Calculated properties

formula & symmetry & case & functional & remark & κ$_L$ along a in a single 100 nm grain [W/mK] & lattice thermal conductivity κ$_L$ of an individual 100 nm crystallite along the b axis [W/mK] & phonon thermal conductivity in the c direction inside one 100 nm grain [W/mK] \\
\hline
PdCsTe & No. 12 & at 300 K & r2SCAN+rVV10 & metallic, and in good metals electrons carry most of the heat; the lattice part leaves out scattering by electrons, so may be too high & 0.39 & 1.3 & 0.36 \\
Ca$_{2}$O$_{6}$ScTa & P2$_{1}$/m & absolute temperature 600 K & DFT (r2SCAN) & - & 2.1 & 2.6 & 2.0 \\
La2MnZrS6 & P21/c & at 600 K & DFT (r2SCAN) & - & 0.76 & 0.87 & 0.81 \\
Cs2GeSe4 & C2/m & at 300 K & r2SCAN+rVV10 & - & 0.39 & 0.50 & 0.36 \\